rhombohedral Li4Ba2Cu5 [R-3m, rhombohedral] was studied in r2SCAN, where its cohesive energy Ec equals 2.69 eV per atom.
cubic AcBiF6 [Pm-3, cubic] was studied in r2SCAN, of the electrons alone, at long wavelengths, where its n equals 1.880 and its birefringence Δn equals 0.000.